We ran r2SCAN on monoclinic La2C2S (space group C2/c) and found that its plasma frequency ω_p is 2.61 eV, its root-mean-square Fermi velocity is 4.36 ×10⁵ m/s, its figure of merit ρ_0λ is 34.6 ×10⁻¹⁶ Ω m², its minimum plasma frequency is 1.43 eV, its maximum plasma energy ħω_p is 3.42 eV and its ρ_0λ along the best axis is 22.2 ×10⁻¹⁶ Ω m². We ran r²SCAN+rVV10 on RbZnIn2Br5 (space group I4/mcm) and found that its Rb 4p orbital occupancy per atom is 6.0, its mean energy of the filled rubidium 4p states measured from the valence band edge is -10.33 eV, its Zn 3d orbital occupancy per atom is 10, its mean energy of the filled zinc 3d states measured from the valence band edge is -6.86 eV, its In 5s orbital occupancy per atom is 1.9 and its mean energy of the filled indium 5s states measured from the valence band edge is -2.59 eV. We ran r2SCAN on orthorhombic CaRhGa2 (space group Cmcm) and found that its colour parameter L* is 79, its CIELAB a* is 6, its b* (CIELAB color) is 9 and its CIE 1976 a,b chroma is 11. When tetragonal Ti8Nb2CrSb5 (space group I422) is calculated with r2SCAN, the Ti 3d orbital occupancy per atom is 3.0, the barycentre of the filled part of the Ti 3d band referenced to the Fermi energy is -1.48 eV, the Nb 4d orbital occupancy per atom is 4.5, the barycentre of the filled part of the Nb 4d band referenced to the Fermi energy is -2.16 eV, the Cr 3d orbital occupancy per atom is 5.0 and the barycentre of the filled part of the Cr 3d band referenced to the Fermi energy is -1.91 eV. We ran r2SCAN on orthorhombic LaPd6Cu6 (space group Immm) and found that its bulk resistivity times mean free path along the axis where the product is largest is 22.8 ×10⁻¹⁶ Ω m². We ran r²SCAN+SOC on cubic IrPS (space group P2_13) and found that its spin-splitting energy ΔE (VB) is 45 meV and its spin-orbit-induced spin splitting in the conduction band is 0.00 meV. We ran r2SCAN on tetragonal SrPd3As (space group P4/nmm) (remark: metallic, and in good metals electrons carry most of the heat) and found that its B/G ratio is 2.74, its longitudinal acoustic velocity is 4.25 km/s, its shear sound velocity is 2.11 km/s, its Debye velocity is 2.36 km/s, its Debye temperature (Θ_D) is 261 K and its κ_min is 0.65 W/m·K. We ran r2SCAN on monoclinic Cu3Sn4 (space group C2/m) and found that its plasma frequency ω_p is 6.82 eV, its root-mean-square Fermi velocity is 10.3 ×10⁵ m/s, its figure of merit ρ_0λ is 11.5 ×10⁻¹⁶ Ω m², its minimum plasma frequency is 6.43 eV, its maximum plasma energy ħω_p is 7.36 eV and its ρ_0λ along the best axis is 9.92 ×10⁻¹⁶ Ω m².